{"compound": "single-silanol-terminated (101) surface of α-cristobalite SiO2 with a hydroxyl density of 4.9 nm⁻²", "system": "etch step (*O)2SnF2 + HF(g) + H2O(g) → (*O)SnF3···*OH + H2O(g) (HF adding across the Sn-O back bond, with H2O as the proton's relay; once the site has reacted with 1 HF; Sn in place of the reacting Si atom; the site also has a dative bond to *OH), 1.63 nm² cell", "method": "r2SCAN+rVV10", "remark": "this method missed its lab check on barriers; a barrierless path may exist; a higher saddle may lie on the way; the saddle covers only a later part of the step", "ΔE‡ relative to the initial state of the path [eV]": 0.38, "E(TS) − E(separated reactants) [eV]": -1.50, "maximum energy increase from any state to any later state along the reaction path, counting desorption [eV]": 0.99}
{"compound": "silicon (100) surface, 2×1 dimer reconstruction, with one hydrogen atom on each dimer atom", "system": "reaction Mo(PhEt)2 → Mo(PhEt)* + PhEt (with further changes of bonds; Mo(PhEt)2 = bis(ethylbenzene)molybdenum), 1.18 nm² cell", "method": "r2SCAN+rVV10", "remark": "this method missed its lab check on barriers; a lower path may exist; an electron probably moves on adsorption; crowded by its periodic images; from a constrained structure, not a true saddle", "activation barrier from the adsorbed state [eV]": 2.23}